Computed values

formula & system & method & remark & result \\
\hline
baddeleyite-type hafnia & pair made of Sn at the Hf position and Si at the Hf position, charge 0, C1 symmetry, local vibrational mode: the 3rd highest of 3 & r²SCAN & its lab check passed, but had no case like this; may lie within the host's longitudinal optical band & isotope shift of the harmonic wavenumber (³⁰Si in place of ²⁸Si at the defect's Si) -8.3 cm-1 \\
one Ru atom on suspended single-layer 1H-WSe$_{2}$ with a vacancy cluster of one W plus its six nearest-neighbour Se atoms & as adsorbed & r2SCAN+rVV10 & - & Bader charge of Ru -0.35 e; Hirshfeld moment of Ru 1.22 μB; net spin moment 4 μB; shortest Ru-W distance 2.41 Å \\
splitting of Si(OH)F$_{2}$–CH$_{3}$ (a cluster mimicking low-k organosilica) at the Si–C bond by HF$_{2}$⁻ under aqueous conditions & associative attack at 1 molar etchant, with 3 more water molecules included explicitly & r2SCAN-D4/SMD//B3LYP-D4 & this method missed its lab check & Gibbs energy of the reactant complex relative to the separated reactants (25 °C) 13.5 kJ/mol; Gibbs energy of the first transition state relative to the separated reactants (Si-F forms, 25 °C) 27.9 kJ/mol; Gibbs energy of the first intermediate relative to the separated reactants (adduct, 25 °C) 11.7 kJ/mol; Gibbs energy of the second transition state relative to the separated reactants (Si-F forms and H transfer, 25 °C) 63.8 kJ/mol; Gibbs energy of the second intermediate relative to the separated reactants (adduct, 25 °C) 58.8 kJ/mol; Gibbs energy of the third transition state relative to the separated reactants (3 H transfers, 25 °C) 64.4 kJ/mol \\
Zr(NMe2)4 adsorbed on α-cristobalite SiO2(101) with 4.9 Si-CH3 per nm² & coverage 0.61 per nm², intact & ωB97M-V//r2SCAN+rVV10 & not checked against measurements & adsorption energy (negative if bound) -0.66 eV \\
bare Ru(0001) slab & (cyclopentadienyl)tris(dimethylamido)hafnium adsorbed on a full inhibitor layer of butanal (bound by butanal → C4H7O* + ½ H2; 3.8 per nm²), less one molecule per cell,, 1.57 nm² surface unit cell & r2SCAN+rVV10 & the inhibitors move aside, over an unknown barrier & shortest distance from the molecule's H to the surface's Ru 2.04 Å; height of the precursor's Hf above the undisturbed layer's top heavy atom 1.5 Å; net Bader charge of the adsorbed molecule 0.10 e \\
slab model of the tetragonal ZrO$_{2}$ (001) surface (P42/nmc, free-standing, 6 cation layers) & indices for (a, b, c) = (3.6, 3.6, 5.2) Å, 2 HF(ads) per 26 Å² on each side & r2SCAN+rVV10 & not checked against measurements; it may have no barrier to the lower form; sensitive to the arrangement of H; only metastable & magnitude of the difference between its faces' vacuum levels 0.01 eV; change in ionisation energy from the bare film (from the bulk band edge, mean of both faces) -0.06 eV \\
extra Na atom in organosilicate low-k glass (SiCOH) with one methyl group bonded to each Si & charge state q = 0, lowest-energy site per supercell, averaged over supercells & r²SCAN & the glass is a bond-switching model & Bader charge of Na 0.44 e; net spin moment 1 μB \\
InGaZnO4 (R3m) with Y on 25% of the Zn sites (3.1×10²¹ cm⁻³) & crystal with Ga and Zn in separate layers, periodic array of neutral dopants, at the undoped r2SCAN lattice, no spin-orbit coupling & LAK on r2SCAN geometries & not checked against measurements & shift of the conduction band edge on doping (aligned at the host's cores) 0.030 eV; spectral weight kept by the conduction band edge 93 %; share of the conduction band edge on Y 3.1 % \\
SiH3(NMe2) adsorbed on fluorinated wurtzite ZnO(10-10), with 11.9 F per nm² & undissociated, 0.75 molecules/nm² & ωB97M-V//r2SCAN+rVV10 & not checked against measurements; the surface is metastable, as it has a lower form; at best metastable, as a reacted form is lower in r2SCAN+rVV10; a bond of the surface opens & adsorption energy (negative if bound) -1.36 eV \\
interstitial O in a stack of amorphous HfO2 between TiN(111) electrodes with 5.2 more O per nm² & 1.3 Å from the electrode's outer plane at interface 1, 8.6×10¹³ per cm² & GGA-PBEsol & one site in one model; the defect moves or rebonds away from this site; includes a wider rearrangement of the stack; not checked against measurements & formation energy at the electrode's Fermi level (against O2 molecules) -5.27 eV \\
Si$_{3}$Ge (space group P-4m2) in which Bi replaces 6.25% of the Ge atoms (7.5×10²⁰ cm⁻³) & ordered alloy phase, periodic dopants in the neutral charge state, undoped r2SCAN lattice vectors, spin-orbit effects omitted & LAK on r2SCAN geometries & not checked against measurements & number of free electrons per dopant 1 \\
*BHI → *BI + *H over Mo(321) & - & r2SCAN+rVV10//rev-vdW-DF2 & not checked against measurements & reaction energy (each species adsorbed separately) -0.18 eV \\
wet-etch step in which liquid water breaks the Si-H bond of the silicon model cluster SiH$_{2}$(SiH$_{3}$)-H & 3 additional explicit water molecules, pure water, direct pathway without an adduct & ωB97M-V/SMD//B3LYP-D4 & this method missed its lab check & Gibbs energy of the reactant complex relative to the separated reactants (25 °C) 20.1 kJ/mol; Gibbs energy of the transition state relative to the separated reactants (Si-O forms, Si-H breaks and 4 H transfers, 25 °C) 129.6 kJ/mol; Gibbs energy of the product complex relative to the separated reactants (25 °C) -32.4 kJ/mol \\
W_Ga with added H near the a-Al$_{2}$O$_{3}$/a-InGaZnO$_{4}$ interface & 0.5 Å into the a-InGaZnO$_{4}$ from interface 1 & HSE & one site in one model; the passivant doesn't stay bonded at the defect; this method missed its lab check & isotropic W-183 hyperfine coupling of the atom with the most spin (charge state +3) -129.7 MHz \\
originally adsorbate-free Ge(100) with buckled dimer rows in p(2×2) order, with 6.3 H nm⁻² added by adsorption & removal of one surface atom as GeH(g), surface unit cell of 1.28 nm² & HSE06//r2SCAN+rVV10 & not checked against measurements; an upper bound & removal energy (at the easiest site found, with any ligands taken from the surface) 5.61 eV \\
amorphous InGaZnO4 (cooled at 3 K/ps) & O atom (bonded to 1 Ga and 2 Zn; 2.58 Å from the defect) at interstitial H (charge -1; as H on metal; nearest metals Zn at 1.7 Å, Zn at 1.9 Å, In at 2.2 Å, Ga at 2.7 Å and Ga at 3.1 Å) & HSE06 on r2SCAN geometries & such values missed their lab check; a learned potential made the glass; usually not the lowest form at this charge; includes a lasting rearrangement of the glass & quadrupole coupling C_Q of ¹⁷O 5.34 MHz \\
bimolecular gas-phase exchange reaction Rh(CH$_{2}$CHCH$_{2}$)$_{3}$ + SiH$_{3}$N(CH$_{3}$)$_{2}$ → Rh(CH$_{2}$CHCH$_{2}$)$_{2}$(N(CH$_{3}$)$_{2}$) + SiH$_{3}$CH$_{2}$CHCH$_{2}$ & - & transition-state theory with Eckart tunneling on r2SCAN-D4//ωB97X-D3(BJ) & not checked against measurements & log10 of the rate constant in cm³ molecule⁻¹ s⁻¹ (100 °C, high-pressure limit) -34.6; log10 of the rate constant in cm³ molecule⁻¹ s⁻¹ (200 °C, high-pressure limit) -31.0; log10 of the rate constant in cm³ molecule⁻¹ s⁻¹ (300 °C, high-pressure limit) -28.6; log10 of the rate constant in cm³ molecule⁻¹ s⁻¹ (400 °C, high-pressure limit) -26.9 \\
amorphous In-Ga-Zn oxide (In:Ga:Zn = 1:1:4) & Zn atom (bonded to 4 O and 1 H; to 5 O without the defect; 1.79 Å from the defect) at an O vacancy holding one H (charge +1; as H on metal; the missing O was bonded to 4 Zn; nearest metals Zn at 1.9 Å, Zn at 2.1 Å, Zn at 2.4 Å, Zn at 2.8 Å and Zn at 2.9 Å) & LAK on r2SCAN geometries & such values missed their lab check; a learned potential made the glass & quadrupole coupling C_Q of ⁶⁷Zn -9.2 MHz \\
CoCp(CO)2 adsorbed on bare α-Al2O3(0001) & coverage 0.73 per nm², intact & r2SCAN+rVV10 & not checked against measurements & adsorption energy (negative if bound) -1.69 eV \\
K + Zn system (two neutral atoms in free space) & lowest electronic state found, relative to the separated-atom limit & scalar-relativistic PBE0 & not checked against measurements & interaction energy (3 Å apart) 0.122 eV; interaction energy (3.25 Å apart) -0.015 eV \\
gaseous HfOI⁻ & anion of: iodooxohafnium & ωB97M-V//ωB97X-D3(BJ) & - & ground-state spin multiplicity 1 \\
substitutional Nb on the Ga site at the 180° domain wall lying in the (10$\bar{1}$0) plane of wurtzite GaN & IDB*-type inversion domain wall (zigzag), defect in the +2 charge state, areal defect density 1/99 Å⁻² & HSE06 on r2SCAN+rVV10 geometries & not checked against measurements; uncorrected for its images' field, which can attract the wall & binding energy to the wall (positive if they attract) 0.202 eV; size of its energy difference between the two domains 0.000 eV \\
Ir(Me-amd) adsorbed on Ir(111) & Me-amd: N,N'-dimethylacetamidinate & r2SCAN+rVV10//rev-vdW-DF2 & the same calculation in rev-vdW-DF2 missed its lab check & formation energy (against Ir(s), CH4(g), NH3(g) and H2(g)) 4.67 eV \\
gas-phase reaction AlHF2 → AlF2 + H & - & PBE0-D3(BJ) & - & Al-H distance to the leaving ligand in the reactant 1.557 Å; total Wiberg-Mayer bond order to the leaving ligand 0.89; relaxed force constant of the bond that breaks 236 N/m; Bader charge on the leaving ligand in the reactant -0.69 e; electronic dissociation energy to unrelaxed fragments 352 kJ/mol \\
P-4m2 Si$_{3}$Ge doped with 1.5×10²¹ cm⁻³ Sb (12.5% of the Ge sites) & ordered alloy phase, periodic dopants in the neutral charge state, undoped r2SCAN lattice vectors, spin-orbit effects omitted & r²SCAN & the same calculation in HSE06 missed its lab check; the sampled k-points may miss some valleys & optical effective mass (undoped host with as many electrons in jellium) 0.461 m_e; unscreened plasma energy (undoped host with as many electrons in jellium) 2.12 eV \\
Mo substituting for Si at the coincidence interface of tetragonal MoSi2(110) with N-terminated WC-type TaN(0001) & one antisite atom per 0.71 nm², matched at 4:9 surface cells, rotated by 0.1°, TaN strained by 2.8% and 2.5% & r²SCAN & not checked against measurements; an idealized interface, with no sites tried inside the TaN; the host has moments that may be an artifact; the fracture surfaces are metastable & free-surface segregation energy from a substitutional site in bulk MoSi2 (negative if bound) (antisite atom on the MoSi2 fracture surface) -3.79 eV \\
the gas-phase reaction CoF2 + H2 → CoHF + HF & - & CCSD(T)//PBE0-D3(BJ) & not checked against measurements; the saddle lies below the separated products; the program warned about an electronic state; oxidative addition wasn't searched & activation enthalpy at 298 K (one step, from separated reactants) 74.5 kJ/mol \\
*Al(CH$_{3}$)$_{2}$Cl → *Al(CH$_{3}$)$_{2}$ + *Cl over Rh(211) & - & rev-vdW-DF2 & this method missed its lab check; it probably has a faster way to split & activation barrier from the adsorbed reactant 0.06 eV; energy of the transition state relative to the gas-phase reactant -2.44 eV \\
Pca2_1 Hf$_{0.5}$Zr$_{0.5}$O$_{2}$ (110) slab in vacuum (8 cation layers) & c is the polar axis, cation planes alternate between Hf and Zr, in-plane strain -3% (biaxial), nothing adsorbed & HSE06 on r2SCAN+rVV10 geometries & not checked against measurements; it may have no barrier to the lower form; only metastable; the k-mesh can miss a band edge & ionisation energy (mean of both faces) 6.16 eV; electron affinity (mean of both faces) 1.31 eV; theoretical band gap (counting any surface states) 4.8 eV \\
bilayer of WSSe (Se-W-S from the bottom) on WSe2 sliding from AbA BaB to AbA CbC stacking & stacking written from the bottom layer up, anion sites capitalized, lattice mismatch fully accommodated by strain & r2SCAN+rVV10 & not checked against measurements & interlayer binding energy (in AbA BaB stacking) 22.06 meV/Å²; sliding barrier (out of AbA BaB stacking) 27.07 meV per unit cell; sliding barrier per area (out of AbA BaB stacking) 2.927 meV/Å²; sliding barrier (out of AbA CbC stacking) 2.57 meV per unit cell; peak interlayer shear stress (out of AbA BaB stacking) 597 MPa \\
gas-phase reaction AuCl(NCMe) → AuCl + MeCN & NCMe: acetonitrile & PBE0-D3(BJ) & this method missed its lab check & bond dissociation enthalpy at 298 K 183.6 kJ/mol; reaction entropy at 298 K and 1 bar 151 J/(mol K) \\
bare Cu(111) slab & reaction HfCp2Cl2 → Hf(C5H5)2Cl* + Cl* (HfCp2Cl2 = dichlorobis(cyclopentadienyl)hafnium) at a full inhibitor layer of acetylacetone (enol) (bound by Hacac → C5H7O2* + ½ H2; 2.7 per nm²), less one molecule per cell,, 1.48 nm² surface unit cell & r2SCAN+rVV10 & the inhibitors move aside, over an unknown barrier & Bader charge of the reacting Cu atom at the transition state -0.01 e; Bader charge of the reacting Hf atom at the transition state 2.06 e; Bader charge of the reacting Cl atom at the transition state -0.64 e \\